Computed values

Cl atom adsorbed on the clean Co(0001) surface, coverage of 1.19 nm⁻²
functional: vdW-DF2
shortest Cl(adsorbate)-Co(surface) bond length: 2.44 angstrom